Simulation summary

With HSE06, we obtain for orthorhombic perovskite strontium molybdenum trioxide in No. 74 a calculated band gap of 0.0 eV.
With rev-vdW-DF2, we obtain for AlSbSe4 in No. 10 an E_form of -0.4 eV per atom.
With PBEsol, we obtain for InAuNi4 in No. 12 (at 2.5 GPa) a near-Fermi-level density of states (DOS, window half-width ≈ 0.2 eV) of 1.201 states/eV per atom.
Calculations on W3NbS4Se4 in No. 187 (-1% biaxial strain in the (0001) plane) with HSE06+D3(BJ) yield a calculated band gap of 0.0 eV.
Calculations on GeSe2 in I-42d (+0.8% biaxial strain in the (001) plane) with LAK yield an average electron effective mass of 0.73 m_0.
With PET-OMAD-S (machine-learned potential), we obtain for IrV5 in No. 65 an E_form of -0.3 eV per atom.
With HSE12s, we obtain for Ru4O5 in No. 63 a cell volume per atom of 10 A^3/atom.
With HSE06, we obtain for PtCo3Ni in R3m (+0.75% uniaxial strain along [010]) a cell volume per atom of 13 A^3/atom.
Calculations on RuCu3Al5 in I-4m2 (+1.2% uniaxial strain along [100]) with OFR2 yield a calculated band gap of 0.0 eV.
With r2SCAN, we obtain for FeCo6Ga3 in P21/m (+3% uniaxial strain along [100]) a net spin moment of 1.1 μB/atom.
Calculations on Au2TlKI4 in No. 23 with r2SCAN yield an E_form of -0.8 eV per atom.
Calculations on Fe4La2AsPN2 in No. 38 (spins ferromagnetic) with r2SCAN (remark: doubtful: it includes the strain energy of another functional's geometry) yield an E_form of -0.6 eV per atom.